Simulation summary

DFT-r2SCAN gives TiWNi2Si4 [No. 10] (at 8 GPa) a density of states within about 0.2 eV of the Fermi energy of 0.433 states/eV per atom.
DFT-PBEsol predicts that L10 FeNi (-3% uniaxial strain along [110]) has a density of states within about 0.2 eV of the Fermi energy of 0.636 states/eV per atom, a mean carrier speed at the Fermi energy of 4.495 10⁵ m/s, a spin polarization near E_F of -24.59 %, a maximum site-projected spin moment of 2.499 μ_B, a ΔE vs. the undeformed cell of 3.711 meV/atom and a stress along the uniaxial loading direction (positive for tension) of -3.646 GPa. Measurements on unstrained Fe0.5Ni0.5 (alloy, Fm-3m) find an ordered moment of 2.6 μB (for Fe, neutron diffraction and magnetometry).
DFT-PBE predicts that Ag4CuPdIn2 [No. 25] has a density of states within about 0.2 eV of the Fermi energy of 0.327 states/eV per atom, a polycrystalline shear modulus in the Voigt-Reuss-Hill approximation of 22.25 GPa, a VRH-averaged elastic modulus E of 61.86 GPa, a polycrystalline Poisson's ratio ν (Hill average) of 0.390, a longitudinal wave speed c_L in a polycrystal of 3.568 km s⁻¹ and a v_t (polycrystal) of 1.513 km s⁻¹.
PBE+D3(BJ) gives Cu2Au2O5 [No. 164] a density of states within about 0.2 eV of the Fermi energy of 0.758 states/eV per atom.
DFT (LDA) gives CoNi2Cu [No. 12] (-1% biaxial strain in the (001) plane) a density of states within about 0.2 eV of the Fermi energy of 1.091 states/eV per atom, a mean carrier speed at the Fermi energy of 2.528 10⁵ m/s, a spin polarization near E_F of -67.46 % and a maximum site-projected spin moment of 1.559 μ_B.
DFT (LDA) gives MoBiBr [No. 187] a density of states within about 0.2 eV of the Fermi energy of 1.132 states/eV per atom.
RPBE gives Pt2Cu [No. 139] (on the lattice of Co2Cu) a density of states within about 0.2 eV of the Fermi energy of 0.910 states/eV per atom and a mean carrier speed at the Fermi energy of 4.537 10⁵ m/s.
DFT-r2SCAN predicts that CeCuBi [No. 216] (remark: doubtful) has a density of states within about 0.2 eV of the Fermi energy of 2.576 states/eV per atom and a spin polarization near E_F of 74.10 %.